At the r²SCAN level, Al6Ga5Ca3 (space group Pmmn, #59) shows an electrons per atom (filled shells, Ga 4s) of 1.2, a band centre from the Fermi level (filled shells, Ga 4s) of -6.40 eV, an electrons per atom (filled shells, Ga 4p) of 2.5, a band centre from the Fermi level (filled shells, Ga 4p) of -2.90 eV, an electrons per atom (filled shells, Al 3p) of 2.2 and a band centre from the Fermi level (filled shells, Al 3p) of -3.70 eV.
According to HSE06, HfCrNa2S4 (space group P2/m, #10) has a calculated band gap of 0.94 eV.
At the r²SCAN level, CaPtSn2 (space group Cmcm) shows a field gradient Vzz (Ca) of -2.21 ×10²¹ V/m², a field gradient's asymmetry (Ca) of 0.87, a quadrupole coupling size (Ca) of 2.18 MHz, a highest NQR line (Ca) of 0.428 MHz, a field gradient Vzz (Sn) of 13.2 ×10²¹ V/m² and a field gradient's asymmetry (Sn) of 0.51.
According to r2SCAN+U, Pu4CaO12 (space group C2/m, #12) has an other spins edge below the valence band top of 0.84 eV and an other spins edge above the conduction band bottom of 0.68 eV.
At the r²SCAN level, Tl2LiSbO6 (space group R3, #146) shows a mean electron mass of 0.27 m_e.
At the r2SCAN+U level, Sn5W8O22 (space group P63/m) shows an energy of formation of -1.84 eV/atom.
According to r2SCAN+U, SrFeF4 (space group C2/c) has a hole mass (at 2° from c) of 16 m_e.
At the r2SCAN+rVV10 level, 1T-ZrSe2 (space group P-3m1) shows a shear modulus of 24.0 GPa, a Young's modulus of 58.5 GPa, a Poisson ratio of 0.22, a density of 5.38 g/cm³, a hydrostatic bulk modulus of 28.8 GPa and a universal anisotropy index of 3.3. Experiment gives it a density of 5.48 g/cm³ (hexagonal).